DFT results

When Sc4SeS3 (Cmmm) is calculated with r²SCAN, the absorptive part of the interband relative permittivity at 0.5 eV is 22, the absorptive part of the interband relative permittivity at 0.75 eV is 52, the absorptive part of the interband relative permittivity at 1 eV is 28, the absorptive part of the interband relative permittivity at 1.25 eV is 15, the absorptive part of the interband relative permittivity at 1.5 eV is 8.5 and the absorptive part of the interband relative permittivity at 2 eV is 4.7.
When Ru₂Ca₄O₉ (P2₁/c) is calculated with r²SCAN, the pressure coefficient of the band gap dE_g/dP is -5.1 meV/GPa, the calculated volume deformation potential of the band gap aV is 0.73 eV, the calculated direct band gap deformation potential ∂Eg,dir/∂ln V is 0.68 eV, the d ln M/d ln V is 0.33 and the hydrostatic bulk modulus is 144 GPa.
When SrPdSn (C2/m) is calculated with r²SCAN, the number of 4d electrons per palladium atom in filled states is 9.5, the occupied Pd 4d band center relative to the Fermi level is -3.29 eV, the number of 5s electrons per tin atom in filled states is 1.6, the occupied Sn 5s band center relative to the Fermi level is -7.43 eV, the number of 5p electrons per tin atom in filled states is 3.2 and the occupied Sn 5p band center relative to the Fermi level is -2.43 eV.
When Sn-119 Mossbauer data on BiSn₃Y₈Te₄ (R3̄m) is calculated with r2SCAN+rVV10, the Sn Mössbauer shift δ (w.r.t. CaSnO₃ or SnO₂) is 1.86 mm/s, the Sn quadrupole splitting is -0.11 mm/s, the EFG Vzz (Sn) is 1.33 ×10²¹ V/m² and the η of the EFG at Sn is 0.04.